Computed values

compound, symmetry, functional, density [g/cm^3]
Cr2VWO8, Immm, r2SCAN+U, 6.30